First-principles data

formula, space group, case, functional, result, lab value
Ir2NiSi2, P-3m1, -, PBEsol+DMFT, calculated band gap 0.00 eV, -
N-Nb2O5, C2/m, -1.5% biaxial strain in the (100) plane, HSE06, electron effective mass 0.67 electron masses, "Nb2O5 (α): electron mass 4 m_e (oxygen-deficient, n-type, Seebeck effect)"
Sn6Ag3La2, I4mm, -, GGA-PBEsol, density of states within about 0.4 eV of the Fermi level 0.417 states/eV per atom, -
BiSb3S2Se2Te2, Pm, -2.4% uniaxial strain along [100], r²SCAN+D3(BJ), volume 28.8 Å³ per atom, -